Calculations on HfRhGe in Pnma (r2SCAN structure, axes b < a < c) with DFT (r2SCAN) yield a ballistic conductance per area (across the (111) plane) of 0.456 ×10¹⁵ S/m².

Calculations on LaCu2 in P6/mmm with LAK (remark: not checked against measurements) yield a ballistic conductance per area (across the (0001) plane) of 0.504 ×10¹⁵ S/m², a ballistic conductance per area (across the (10-10) plane) of 0.686 ×10¹⁵ S/m², a ballistic conductance per area (across the (11-20) plane) of 0.710 ×10¹⁵ S/m², a ballistic conductance per area (across the (10-11) plane) of 0.642 ×10¹⁵ S/m² and a ballistic conductance per area (mean over all planes) of 0.656 ×10¹⁵ S/m².